PET-MAD-S 1.6 (machine-learned potential) predicts that a Zr_Al center in rhombohedral perovskite BiAlO3 (1/8 substitution) has an energy of substitution of -0.79 eV.
DFT-r2SCAN gives a P_Se center (next to 4 Zn) in triclinic ordered Cd0.125Zn0.875S0.75Se0.25 [P1, triclinic] (1/4 substitution) an energy of substitution of 2.16 eV.
PBEsol+D3(BJ) gives a Ga_Ge center (5-fold site) in tetragonal CaZn4Ge3 [P4/mmm, tetragonal] (1/12 substitution) (remark: doubtful: it includes the strain energy of another functional's geometry) an energy of substitution of -0.20 eV.
PET-MAD-S 1.6 (machine-learned potential) predicts that a Sn_In center (site 2 of 2) in orthorhombic ordered In0.75Al0.25P0.5As0.5 [Amm2, orthorhombic] (1/12 substitution) has an energy of substitution of 0.60 eV.
PET-OMat-S (machine-learned potential) gives a Mo_W center in tetragonal Ti3WAl2 [P4/mmm, tetragonal] (1/4 substitution) an energy of substitution of -0.21 eV.
DFT-r2SCAN gives Ti substituting for Zr in HfZrAsP [P63mc] (1 in 8) an energy of substitution of 0.72 eV.
DFT (LDA) predicts that a Pb_Si center (site 11 of 11) in monoclinic ordered Ge0.3125Si0.6875 [Cm, monoclinic] (1/22 substitution) (remark: doubtful: it includes the strain energy of another functional's geometry) has an energy of substitution of 1.31 eV.
PET-OMat-S (machine-learned potential) predicts that Si substituting for Ge (4-fold site) in Ca2Cu4PtGe3 [C222] (1 in 9) has an energy of substitution of -0.08 eV.
DFT-PBEsol predicts that a Sn_Si center (next to 3 Pt and 6 Zr) in trigonal ZrPtSi [P31m, trigonal] (1/9 substitution) has an energy of substitution of 1.64 eV.
DFT-PBEsol predicts that a Ga_Si center (site 4 of 7) in orthorhombic ordered Sn0.1Ge0.2Si0.7 [Imm2, orthorhombic] (1/35 substitution) (remark: doubtful) has an energy of substitution of 0.23 eV.
DFT-PBEsol gives a Sb_P center (4-fold site) in orthorhombic MoP2 [Cmc21, orthorhombic] (1/24 substitution) an energy of substitution of 1.67 eV.
DFT-PBEsol gives an Ag_Cd center in orthorhombic ordered Cd0.25Hg0.75S0.25Te0.75 [Pmm2, orthorhombic] (1/4 substitution) an energy of substitution of 1.13 eV.